Compound	Symmetry	Functional	Result
RbK2PtO4	I-4m2	r2SCAN meta-GGA	electron density-of-states effective mass 8.8 m0; effective density of states in the conduction band at 300 K 6.6e+20 cm^-3; CB1–CB2 separation within the CBM spin channel 0.00 eV; effective hole mass 5.5 m0; hole DOS effective mass 5.0 m0; effective valence band density of states (300 K) 2.8e+20 cm^-3
Ca5Pd2Ag2	Cmce, #64	r2SCAN meta-GGA	ħω_p (intraband, unscreened) 3.15 eV; smallest principal Drude plasma energy ħω_p 3.01 eV; lowest plasmon frequency 9.32 eV; negative of the ratio of the real to the imaginary part of the permittivity at 633 nm 0.69; solar-weighted absorptance of an optically thick sample 37 %; VLT (10 nm film) 41 %
RhIn4	P4/mmm	r2SCAN meta-GGA	ε″ (interband, 3 eV) 10; ε″ (interband, 5 eV) 5.3
V2MnRh9	P4/mmm	r2SCAN meta-GGA	shear modulus of elasticity 148 GPa; modulus of elasticity in tension 372 GPa; Poisson ratio (ν) 0.25; density 11.1 g/cm³; incompressibility K 252 GPa; AU 0.40